| compound | space group | theory | net spin moment [μ_B/atom] |
|---|---|---|---|
| Hf4Fe | I4/m, no. 87 | DFT (r2SCAN) | 0.07 |
| Nb3CoC4 | Pm-3m, no. 221 | PBEsol+SOC | 0.03 |